First-principles data

Co$_3$Cu$_2$ (R$\bar{3}$m)
functional: MACE-MPA-0 (machine-learned potential)
energy of formation: 0.10 eV/atom